formula  case  theory  remark  shortest bond from adsorbate Rh to surface Rh [Å]  shortest bond from adsorbate C to surface Rh [Å]  shortest bond from adsorbate H to surface Rh [Å]  longest Rh-C bond length within the adsorbate [Å]  longest C-O bond length within the adsorbate [Å]  Rh-O bond length within the adsorbate [Å]
RhH(CO)4 adsorbed on Rh(111) precovered with 7.9 O per nm²  1.01 nm² cell  rev-vdW-DF2  a ligand is bound by another atom than usual; the layer rearranges into a higher form than its reference, and a lower one may exist; an adsorbed state may be short-lived; it may split as it lands; the search may have missed a lower arrangement of the layer  2.92  2.02  1.71  2.07  1.21  2.36